DFT results

Formula, Symmetry, Theory, Remark, Result
CuI(111)A [F-43m]/CdSe(10-10) [P6_3mc] interface, -, r2SCAN+rVV10, -, ideal work of separation (W_sep) 0.501 J/m²; minimum distance across the interface d_min 2.36 Å; interface dipole potential step ΔV -0.170 eV
BeSnAsP, #9, r2SCAN, -, net spin moment 0.00 μB/atom
rutile-structured SnO2(101) covered by Ni(001), -, r2SCAN+rVV10, -, interfacial spacing d 1.37 Å
"CaTe(100) [Fm-3m]/Si(100) [Fd-3m] interface, lattice match 2", -, r2SCAN+rVV10, -, minimum distance across the interface d_min 2.69 Å; interface dipole potential step ΔV -1.36 eV
β-AlIn0.25Ga0.75O3/β-In0.25Ga1.75O3 on β-AlIn0.25Ga0.75O3(010), -, a dielectric-dependent hybrid with spin–orbit coupling, this method failed a lab check: barrier for holes, VBO (first layer relative to the second layer) -0.0486 eV
Fd-3m MgAl2O4(111) on Pmc21 ScAlN2(100) [wurtzite (11-20)], -, r2SCAN+rVV10 with HSE06 band edges, -, VBO (film relative to the substrate) -3.27 eV; CBO (film relative to the substrate) -0.206 eV
Ti3O(0001) [P-31c]/MoSe2(0001) [P6_3/mmc] interface, -, r2SCAN+rVV10, this method failed a lab check: work of separation, ideal work of separation (W_sep) 1.70 J/m²
"MoSi2(001) [I4/mmm]/CaSO4(010) [Cmcm] Schottky contact, lattice match 4", -, r2SCAN+rVV10 with HSE06 band edges, this method failed a lab check: a barrier's change between two metals on one substrate, Schottky barrier Φ_n 3.36 eV; Schottky barrier Φ_p 4.86 eV
In2O3(110) (bixbyite type) covered by Rh(001), -, r2SCAN+rVV10, -, interfacial spacing d 1.57 Å
Mg3P2(110) [Ia-3]/InP(110) [F-43m] interface, -, r2SCAN+rVV10, -, ideal work of separation (W_sep) 1.65 J/m²; minimum distance across the interface d_min 2.48 Å; interface dipole potential step ΔV -0.601 eV
WTe2(001) [Pmn2_1]/HfZrO4(110) [P-1] [baddeleyite (110)] interface, -, r2SCAN+rVV10, this method failed a lab check: work of separation, ideal work of separation (W_sep) 0.416 J/m²
"Pt(111) [Fm-3m]/YSF(0001) [P6_3/mmc] interface, lattice match 2", -, r2SCAN+rVV10, -, minimum distance across the interface d_min 2.30 Å; interface dipole potential step ΔV 0.108 eV
Ru3Ga on amorphous SiO2, -, r2SCAN, a learned potential made the glass, "Φ_m,eff 4.59 eV; work function Φ of the detached electrode 4.57 eV; work of adhesion W_ad for rigid separation 0.540 J/m²"
Na(100) [Im-3m]/GeTe(100) [Fm-3m] interface, -, r2SCAN+rVV10, this method failed a lab check: work of separation, ideal work of separation (W_sep) 0.685 J/m²
Ho(10-10) [P6_3/mmc]/Al5C3N(0001) [P6_3/mmc] Schottky contact, -, r2SCAN+rVV10 with HSE06 band edges, this method failed a lab check: a barrier's change between two metals on one substrate; 4f levels left out, Schottky barrier Φ_n 0.404 eV; Schottky barrier Φ_p 1.90 eV
GaAs1−xSbx (x = 0.375)–InxAl1−xAs (x = 0.5625) heterointerface (substrate: InP(001)), -, HSE06 with spin–orbit coupling, -, CBO (second layer relative to the first layer) 0.0556 eV; VBO (first layer relative to the second layer) 0.601 eV; calculated E_g(first layer) 0.637 eV; calculated E_g(second layer) 1.29 eV
R-3m NaHoS2(10-14) on Fd-3m Si(100), -, r2SCAN+rVV10, -, minimum distance across the interface d_min 2.27 Å
Al0.8125Ga0.1875As0.0625Sb0.9375–GaSb heterointerface (substrate: GaSb(001)), -, HSE06 with spin–orbit coupling, -, CBO (second layer relative to the first layer) -0.439 eV; VBO (first layer relative to the second layer) -0.404 eV; calculated E_g(first layer) 1.43 eV; calculated E_g(second layer) 0.589 eV
Pa-3 ZnSe2(100) on Fm-3m SrSe(100), -, r2SCAN+rVV10 with HSE06 band edges, -, VBO (film relative to the substrate) -0.00631 eV; CBO (film relative to the substrate) -1.29 eV
Bi2Te3(0001) [R-3m]/WS2(0001) [P6_3/mmc] interface, -, r2SCAN+rVV10, -, ideal work of separation (W_sep) 0.275 J/m²; minimum distance across the interface d_min 3.49 Å; interface dipole potential step ΔV -0.0842 eV
CaZrO3(001) [Pnma]/Sr2Ta2O7(010) [Cmcm] heterojunction, -, r2SCAN+rVV10 with HSE06 band edges, -, VBO (film relative to the substrate) 0.458 eV; CBO (film relative to the substrate) 1.73 eV
Pm-3n V3Sb(100) on Immm K2PtS2(001), -, r2SCAN+rVV10, -, minimum distance across the interface d_min 2.62 Å; interface dipole potential step ΔV 2.82 eV
SrZn2P2(0001) [P-3m1]/Cs2TeCl6(111) [Fm-3m] heterojunction, -, r2SCAN+rVV10 with HSE06 band edges, -, VBO (film relative to the substrate) 2.37 eV; CBO (film relative to the substrate) 0.628 eV
I4/mmm Y2BiO2(001) on Fm-3m PbS(100), -, r2SCAN+rVV10, -, minimum distance across the interface d_min 2.79 Å; interface dipole potential step ΔV 0.533 eV
NiSi(001) [Pnma]/Al2O3(01-12) [R-3c] interface, -, r2SCAN+rVV10, this method failed a lab check: work of separation, ideal work of separation (W_sep) 1.52 J/m²
Mo2N(001) [I4_1/amd]/MgTa2O6(100) [P4_2/mnm] interface, -, r2SCAN+rVV10, -, minimum distance across the interface d_min 2.01 Å; interface dipole potential step ΔV -1.43 eV
AgAlSe2(110) [I-42d]/Ge(111) [Fd-3m] interface, -, r2SCAN+rVV10, -, ideal work of separation (W_sep) 1.02 J/m²; minimum distance across the interface d_min 2.47 Å; interface dipole potential step ΔV 0.0667 eV
"Cmcm SnSe(010) on Pm-3m BaZrO3(100), fit 2", -, r2SCAN+rVV10, -, ideal work of separation (W_sep) 0.576 J/m²; minimum distance across the interface d_min 2.17 Å; interface dipole potential step ΔV 0.622 eV
"Ti2O3(01-12) [R-3c]/W(110) [Im-3m] interface, lattice match 2", -, r2SCAN+rVV10, -, ideal work of separation (W_sep) 2.69 J/m²; minimum distance across the interface d_min 2.11 Å; contact potential difference Φ(film) − Φ(substrate) -2.03 eV
CoGa3(001) [P4_2/mnm]/CdSe(100) [F-43m] interface, -, r2SCAN+rVV10, -, minimum distance across the interface d_min 2.36 Å; interface dipole potential step ΔV -1.54 eV
a-SiO2/a-HfO2 interface with Dy–Te oxide interlayer (cation ratio 75:25), -, r2SCAN, a learned potential made the glass, V_t shift -0.395 V; added thickness 2.82 Å; formation energy per cation from the crystalline oxide -0.164 eV
MgF2(101) [P4_2/mnm]/MgB9N(0001) [R-3m] interface, -, r2SCAN+rVV10, -, ideal work of separation (W_sep) 0.806 J/m²; minimum distance across the interface d_min 1.94 Å; interface dipole potential step ΔV 0.0291 eV